First-principles data

When a film of hexagonal MoS2(0001) on ZnPdF6(0001), coincidence cell 2 is calculated with r2SCAN+rVV10 with HSE06 band edges, the valence band lineup (MoS2 measured from ZnPdF6) is 3.14 eV and the conduction band lineup (MoS2 measured from ZnPdF6) is 0.687 eV.
When I4/mmm Ba2HfS4(001) on R-3c Al2O3(01-12) is calculated with r2SCAN+rVV10 with HSE06 band edges, the valence band lineup (Ba2HfS4 measured from Al2O3) is 2.18 eV and the conduction band lineup (Ba2HfS4 measured from Al2O3) is -4.39 eV.
When a film of Ga2Te5(100) on TaVO5(100) is calculated with r2SCAN+rVV10 with HSE06 band edges, the valence band lineup (Ga2Te5 measured from TaVO5) is 3.04 eV and the conduction band lineup (Ga2Te5 measured from TaVO5) is 1.04 eV.
When a film of La2O2Se(0001) on cubic GeTe(111) is calculated with r2SCAN+rVV10 with HSE06 band edges, the valence band lineup (La2O2Se measured from GeTe) is -2.03 eV and the conduction band lineup (La2O2Se measured from GeTe) is 0.952 eV.